Calculated properties

According to r2SCAN+rVV10, K2InSb2 [Pnma, orthorhombic] has a total magnetic moment per atom of 0.0 μB per atom.
According to r²SCAN, HfReBeB [Amm2] has a total magnetic moment per atom of 0.0 μB per atom.
At the r²SCAN level, TbNi2CuSi6 [Cmcm, orthorhombic] (remark: 4f moments left out) shows a total magnetic moment per atom of 0.0 μB per atom.
According to r2SCAN+rVV10, LiBiSb2 [Cmmm, orthorhombic] has a total magnetic moment per atom of 0.0 μB per atom.
According to r²SCAN, NaNb4O6 [P4/mmm, tetragonal] has a total magnetic moment per atom of 0.0 μB per atom.
At the PBEsol level, LiPt2B2 [I4/mmm, tetragonal] shows a total magnetic moment per atom of 0.0 μB per atom.
At the r²SCAN level, DyIrSi2 [Cmcm, orthorhombic] (remark: 4f moments left out) shows a total magnetic moment per atom of 0.0 μB per atom.
At the HSE06 level, Be3PdS4 [P42/mmc, tetragonal] shows a total magnetic moment per atom of 0.0 μB per atom.